First-principles data

r²SCAN run on monoclinic Ag2Au (C2/m), (001) biaxial strain, ε = -0.75% finished: calculated band gap = 0.00 eV
r²SCAN run on CdHfN2 (R-3m), on the lattice of MgHfN2 finished: calculated band gap = 2.33 eV